{"compound": "In-Ga-Zn oxide (amorphous, 1:1:4 metal atomic ratio)", "system": "O atom (bonded to 1 Ga and 3 Zn at 1.88 to 2.20 Å), quenched, defect-free, sample ID 1", "method": "DFT-r2SCAN", "remark": "such values missed their lab check; a learned potential made the glass", "quadrupole coupling C_Q of ¹⁷O [MHz]": -2.45, "field-gradient asymmetry η": 0.34}
{"compound": "amorphous HfO₂ surface with OH at an areal density of 6.7 nm⁻²", "system": "Si atom (in Cl5Si2; bonded to 3 Cl and Si) of reacted Si2Cl6 (split into Cl5Si2 (on O) and Cl (with no bond to the surface)), adsorbed at an areal density of 0.84/nm²", "method": "r2SCAN ΔSCF on r2SCAN+rVV10 geometries", "remark": "its lab check passed, but had no case like this; one small patch, and a learned potential made the glass; other products may be lower", "core-level Si 2p3/2 binding energy (from the vacuum level of the adsorbate-free surface, calibrated to one measured line) [eV]": 107.44}
{"compound": "amorphous InGaZnO4 of low density (4.75 g/cm³)", "system": "In atom (bonded to 5 O; 2.87 Å from the defect) at interstitial H (charge +1; as a hydroxyl; nearest metals Zn at 2.4 Å, Zn at 2.4 Å, Ga at 2.7 Å, In at 2.9 Å and Zn at 3.4 Å)", "method": "DFT-r2SCAN", "remark": "such values missed their lab check, which had only other elements; a learned potential made the glass; the sign means little, as η is near 1", "quadrupole coupling C_Q of ¹¹⁵In [MHz]": 169, "field-gradient asymmetry η": 0.99}
{"compound": "the gas-phase dissociative ionization e⁻ + HNsBu2 → CH3CH2CH(CH3)NH⁺ (rearranged) + CH3CHCH2CH3 + 2 e⁻", "system": "parent molecule: di-sec-butylamine", "method": "r2SCAN-D4//ωB97X-D3(BJ)", "thermochemical threshold energy at 0 K [eV]": 7.81}
{"compound": "wurtzite-structure AlN with 4.17% of its cation sites occupied by B", "system": "fully relaxed, single Al₄₆B₂N₄₈ SQS", "method": "DFT-r2SCAN", "static permittivity perpendicular to c (at fixed strain)": 8.01, "static permittivity along c (at fixed strain)": 9.35}
{"compound": "intermediate in the aqueous cleavage of the Si-O bond of Si(NH2)2(OH)-OSiH3 (a cluster model of silicon oxynitride) by F⁻", "system": "3 further explicit waters, etchant at 1 mol/L, associative path; at this point: adduct", "method": "ωB97M-V/SMD//B3LYP-D4", "Si-O Wiberg bond order (bond to the leaving group)": 0.50, "intrinsic atomic orbital charge on the central Si [e]": 1.83, "intrinsic atomic orbital charge on the leaving O [e]": -1.03, "Si-F Wiberg bond order (new bond)": 0.45}
{"compound": "Ti(cyclo[CCHCHCHCH])(N(CH3)2)3 adsorbed on Al-terminated Al3Ti(110)", "method": "r2SCAN+rVV10//rev-vdW-DF2", "remark": "the same calculation in rev-vdW-DF2 missed its lab check", "formation energy (against Ti(s), CH4(g), NH3(g) and H2(g)) [eV]": 9.72}
{"compound": "GaN(0001), with three Cl for every four top Ga atoms", "method": "HSE06//r2SCAN+rVV10", "remark": "the slab has an unscreened polarization field; a thin slab's edges, which may be those of its other face", "valence band maximum relative to the vacuum level [eV]": -8.45, "conduction band minimum relative to the vacuum level [eV]": -5.04}
{"compound": "formation of CH₃CC* and H* from CH₃CCH* on the Mo/N-terminated β-Mo₂N(001) slab", "method": "RPBE//rev-vdW-DF2", "activation barrier from the adsorbed reactant [eV]": 0.29, "energy of the transition state relative to the gas-phase reactant [eV]": -1.34}
{"compound": "the aqueous equilibrium [WO2(OH)2(H2O)2] + C2H4O2 ⇌ [WO2(C2H4O2)(OH)2(H2O)] + H2O", "system": "ligand, in any protonation state: acetate", "method": "DLPNO-CCSD(T)/CBS//B3LYP-D4 plus ωB97M-V/SMD solvation with no outer waters", "remark": "not checked against measurements, and ωB97M-V/SMD's mean absolute error on binding constants is 8.1 log units", "log10 of the equilibrium constant at 25 °C": -1.3}
{"compound": "pristine (100) surface of TiN", "system": "reaction Ru(dmbd)(CO)3 → Ru(dmbd)(CO)2* + CO* (Ru(dmbd)(CO)3 = tricarbonyl(2,3-dimethylbutadiene)ruthenium) at a full inhibitor layer of ethanol (bound by EtOH → C2H5O* + ½ H2; 6.7 per nm²), less one molecule per cell,, 1.78 nm² of surface per supercell", "method": "optB88-vdW//r2SCAN+rVV10", "remark": "not checked against measurements; its electronic state is in doubt", "activation barrier (from the adsorbed state) [eV]": 1.95}
{"compound": "gaseous GaI3", "system": "name: gallium triiodide", "method": "ωB97X-D3(BJ)", "Hirshfeld charge on the Ga atom [e]": 0.32, "Hirshfeld charge on each I atom [e]": -0.11}